Q: What does r2SCAN give for RbCoNiH₆ (space group Imma)?
A: The net moment is 0.0 μB/atom.